DFT results

clean Ge(001)-(2×1) apart from the reaction site, reaction H* + Br* → HBr(g) (recombinative desorption) at the two atoms of one dimer (Ge-H and Sn-Br), surface supercell of 2.56 nm²
functional: r2SCAN+rVV10
remark: other bonds change too; the saddle covers only part of the step; the saddle may be that of another motion
H-Br distance at the transition state (a bond that the reaction forms): 1.43 Å
Ge-H distance at the transition state (a bond that the reaction breaks): 3.33 Å
Sn-Br distance at the transition state (a bond that the reaction breaks): 3.44 Å
lower bound on the transition state's imaginary frequency: 98 cm-1

hydroxylated anatase TiO2(001), with 4.7 terminal OH per nm², reaction O-H* + O-TiBr3* → (O)2TiBr2* + HBr (later ligand exchange; following O-H* + TiBr4 → O-TiBr3* + HBr; the grafted Ti is bonded to one O and one OH of the surface), 1.28 nm² cell
functional: r2SCAN+rVV10
H-Br distance at the transition state (a bond that the reaction forms): 1.78 Å
O-H distance at the transition state (a bond that the reaction breaks): 1.12 Å
Ti-Br distance at the transition state (a bond that the reaction breaks): 3.46 Å
lower bound on the transition state's imaginary frequency: 50 cm-1